Simulation summary

Formula; Symmetry; System; experiment; Theory; Remark; CBM effective mass [mₑ]
beta-CuCl; -; uniaxial strain ∥ [1-100]: +0.8%; unstrained CuCl (F-43m): electron mass = 0.41 m_e; DFT-PBE; -; 0.22
strontium hafnium titanium oxide (Sr2HfTiO6); Pmm2; -; -; DFT (r2SCAN); -; 1.34
Ge1 Mg2 O6 Si1; Cc; -; -; DFT-PBEsol; -; 0.43
wurtzite MgTe; -; -; -; DFT (r2SCAN); -; 0.19
Sb1 Sc1 Se1 Te2; P21/m; -1.5% (001) biaxial strain; -; r2SCAN+D3(BJ); -; 0.65
gallium niobium carbide (GaNbC2); P63mc; +3% (11-20) biaxial strain; -; DFT-PBE; doubtful: the gap is so narrow that the bands may be inverted; 0.33
6H-SiC; P63mc; -; electron mass = 0.61 m_e (6H); GFN1-xTB (tight binding); -; 0.60
K4CuAgP2; C2/m; +1.5% biaxial strain in the (100) plane, other dimensions held; -; DFT-PBE; -; 0.41
CsBMo2O8; P-3m1; -; -; DFT (r2SCAN); doubtful; 3.20
alpha-NaAlO2; R-3m; +2.4% biaxial strain in the (0001) plane, other dimensions held; -; DFT-PBE; -; 0.37
titanium tungsten oxide (TiWO5); Pm; P = 5 GPa; -; DFT-PBE; doubtful; 0.68
Li6O2ClBr; P4/mmm; -1% biaxial strain in the (001) plane; -; DFT-PBEsol; -; 0.43
MgGeV2O8; Amm2; -; -; DFT (LDA); doubtful; 1.18
Ge2TeSe; Pmc21; -; -; rev-vdW-DF2; -; 0.24
S3 Se2 Zn5; R3m; P = 2 GPa; -; PBEsol+D3(BJ); -; 0.16
strontium hafnium zirconium oxide (Sr2HfZrO6); P21/c; +0.8% (001) biaxial strain; -; DFT (LDA); -; 0.62
GaAlO3; R3c; -0.8% biaxial strain in the (0001) plane; -; DFT-PBE; -; 0.33
Ge3 N8 Si1 Sn2; Pm; +2% (001) biaxial strain; -; GLLB-SC; -; 0.22
Ba1 I2 P1 Y1; P-6m2; P = 6 GPa; -; r2SCAN+rVV10; -; 1.39
MgCdZn2S4; P3m1; +0.75% biaxial strain in the (0001) plane; -; mBJ; -; 0.29
magnesium zinc oxide (MgZn3O4); P3m1; -; -; DFT-PBEsol; doubtful: the differences between the cells may be largely numerical noise or rounding; 0.20
tin lead zirconium oxide (SnPbZr2O6); P4/mmm; -; -; DFT-PBEsol; doubtful; 0.25
gallium aluminum nitride (GaAl2N3); P3m1; +1.5% (10-10) biaxial strain; -; DFT-PBEsol; -; 0.24
KSn4P3O12; R3c; +2.4% biaxial strain in the (0001) plane; -; revTPSS; doubtful: the cells may differ in a second way, such as a distortion that only some of them made, so their differences needn't come from the stated change; 1.39
SnWO5; Pm; +2.25% biaxial strain in the (010) plane, other dimensions held; -; DFT (r2SCAN); doubtful; 1.04
indium gallium aluminum nitride (In4GaAlN6); Cm; -; -; DFT (r2SCAN); -; 0.11
pyrophanite (MnTiO3); R-3; -; -; SCAN; doubtful; 2.71
Sn3CO8; C2; -; -; DFT-PBE; -; 0.33
Ge1 Mg4 O8 Si1; P3m1; uniaxial strain ∥ [0001]: -1.6%; -; DFT (r2SCAN); doubtful: the differences between the cells may be largely numerical noise or rounding; 0.44
half-Heusler TaFeSb; F-43m; -; -; DFT-PBE; -; 0.35
copper indium scandium oxide (Cu2InScO4); P2/m; fixed Cu2InAlO4 cell; -; DFT (r2SCAN); -; 0.64
Ge2 Hf1 O8 Zr1; I-4; (100) in-plane biaxial strain of +2.25%, no out-of-plane cell relaxation; -; DFT-PBEsol; -; 0.78